compound; symmetry; theory; result
Zr3RhO; Cmcm, no. 63; HSE06; "crystal density 7.85 g/cm3; decomposition energy (negative if stable) 6 meV/atom"
melilite-type Sm2Be2GeO7; -; r²SCAN+rVV10; "crystal density 6.17 g/cm3; decomposition energy (negative if stable) -36 meV/atom"
Y4Bi3Te; I4/mmm, no. 139; PBEsol; "crystal density 7.73 g/cm3; decomposition energy (negative if stable) -2 meV/atom; total density of states (TDOS) at E_F 0.27 per eV per atom"
AgAl5Se8; P-42m; r²SCAN; "crystal density 4.14 g/cm3; decomposition energy (negative if stable) 11 meV/atom; energy of cohesion 3.85 eV atom⁻¹"
Ge5Se6; R-3m, no. 166; r²SCAN+D4; "crystal density 5.60 g/cm3; decomposition energy (negative if stable) 65 meV/atom; total density of states (TDOS) at E_F 0.34 per eV per atom"
V7(PO4)6; P-1; r²SCAN; "crystal density 3.74 g/cm3; decomposition energy (negative if stable) 23 meV/atom; energy of cohesion 5.78 eV atom⁻¹"
Nb8Fe; Fmmm, no. 69; r²SCAN; "crystal density 8.62 g/cm3; decomposition energy (negative if stable) 74 meV/atom; energy of cohesion 6.14 eV atom⁻¹; total density of states (TDOS) at E_F 1.00 per eV per atom"
Sc3ZrN3; C2/m, no. 12; r²SCAN; "crystal density 4.75 g/cm3; decomposition energy (negative if stable) 60 meV/atom; energy of cohesion 6.41 eV atom⁻¹; total density of states (TDOS) at E_F 0.38 per eV per atom"
Y3IrO; Cmcm, no. 63; r²SCAN; "crystal density 7.76 g/cm3; decomposition energy (negative if stable) 82 meV/atom; energy of cohesion 6.15 eV atom⁻¹; total density of states (TDOS) at E_F 0.59 per eV per atom"
LiFe2F6; P42nm; r²SCAN+U; "crystal density 3.82 g/cm3; decomposition energy (negative if stable) -6 meV/atom"
CaV4O10; P-1; r²SCAN+U; "crystal density 3.34 g/cm3; decomposition energy (negative if stable) 6 meV/atom"
ordered Ga0.5Al0.5Sb; I-42d, no. 122; r²SCAN; "crystal density 4.84 g/cm3; decomposition energy (negative if stable) 3 meV/atom; energy of cohesion 3.13 eV atom⁻¹"